DFT results

According to r2SCAN+rVV10, monoclinic SnVAs2 in C2/m, monoclinic has a formation energy per atom of -0.30 eV per atom. According to r2SCAN+rVV10, LaYSiS5 in Pmc21 has a formation energy per atom of -1.75 eV per atom. According to DFT (r2SCAN), trigonal PbGe2O6 in P321, trigonal has a formation energy per atom of -1.52 eV per atom. At the DFT (r2SCAN) level, trigonal NbRuGaO6 in P312, trigonal shows a formation energy per atom of -1.93 eV per atom. According to DFT (r2SCAN), MgCu2Ag in P3 has a formation energy per atom of -0.08 eV per atom. At the DFT (r2SCAN) level, tetragonal RuGaO4 in I-4m2, tetragonal shows a formation energy per atom of -1.38 eV per atom. According to r2SCAN+rVV10, triclinic VLaS4 in P1, triclinic has a formation energy per atom of -1.48 eV per atom. At the r2SCAN+rVV10 level, trigonal InScPt2Te5 in P-3m1, trigonal shows a formation energy per atom of -0.70 eV per atom. At the r2SCAN+rVV10 level, Zn2SnSbAsTe in P3m1 shows a formation energy per atom of -0.22 eV per atom. According to DFT (r2SCAN), Cr3ZnB in Cmcm has a formation energy per atom of -0.09 eV per atom. According to DFT (r2SCAN), hexagonal Be2MoC2 in P6_3/mmc, hexagonal has a formation energy per atom of -0.24 eV per atom. According to DFT (r2SCAN), orthorhombic Nb2La3Ge2 in Cmcm, orthorhombic has a formation energy per atom of -0.52 eV per atom. At the r2SCAN+rVV10 level, orthorhombic InLaSe3 in Pnma, orthorhombic shows a formation energy per atom of -1.51 eV per atom. At the DFT (r2SCAN) level, tetragonal AlPdAg2 in P4/nmm, tetragonal shows a formation energy per atom of -0.33 eV per atom. At the DFT-PBEsol level, InBi in Pnnm shows a formation energy per atom of 0.07 eV per atom. According to DFT (r2SCAN), tetragonal CuSrSb2O5 in P4/mbm, tetragonal has a formation energy per atom of -1.52 eV per atom. According to DFT (r2SCAN), tetragonal GdBaO in P4/nmm, tetragonal has a formation energy per atom of -2.02 eV per atom. At the DFT (r2SCAN) level, SrAgNbO4 in Cmme shows a formation energy per atom of -2.45 eV per atom. According to DFT (r2SCAN), triclinic SnGeC in P-1, triclinic has a formation energy per atom of 0.05 eV per atom. According to DFT (r2SCAN), trigonal Sn2RuMn9 in P-3m1, trigonal has a formation energy per atom of -0.03 eV per atom. At the r2SCAN+rVV10 level, rhombohedral Zn5N3 in R-3m, rhombohedral shows a formation energy per atom of -0.02 eV per atom. According to r2SCAN+rVV10, triclinic Cu3SF in P-1, triclinic has a formation energy per atom of -0.62 eV per atom. According to r2SCAN+rVV10, orthorhombic AgRu2P3 in Pmn2_1, orthorhombic has a formation energy per atom of -0.27 eV per atom. At the HSEsol level, tetragonal MgAg2SiSe4 in I-4, tetragonal shows a formation energy per atom of -0.63 eV per atom. At the r2SCAN+rVV10 level, MgGeAs2 in I-42d shows a formation energy per atom of -0.34 eV per atom. At the DFT (r2SCAN) level, orthorhombic GaIrOsMn5 in Pmm2, orthorhombic shows a formation energy per atom of -0.29 eV per atom. At the DFT (r2SCAN) level, Ho2Fe2Ge2C in C2/m shows a formation energy per atom of -0.59 eV per atom. According to r2SCAN+rVV10, monoclinic Sn2Bi2O5 in P2_1, monoclinic has a formation energy per atom of -1.50 eV per atom. According to DFT (r2SCAN), ZrTa5C2 in P21/m has a formation energy per atom of -0.49 eV per atom. At the r2SCAN+rVV10 level, rhombohedral MoTe in R-3m, rhombohedral shows a formation energy per atom of 0.27 eV per atom. According to DFT (r2SCAN), orthorhombic CrTmGe in Pnma, orthorhombic has a formation energy per atom of -0.64 eV per atom. At the DFT (r2SCAN) level, tetragonal NiNb2Ba in P4bm, tetragonal shows a formation energy per atom of -0.05 eV per atom.